When HfTi2C2N (P3m1) is calculated with GGA-PBEsol, the density of states within about 0.4 eV of the Fermi level is 0.221 states/eV per atom.
We ran BEEF-vdW on a neutral Ta vacancy in TaRuPtPd (Pmmm) (32-atom cell) and found that its density of states within about 0.4 eV of the Fermi level is 0.844 states/eV per atom.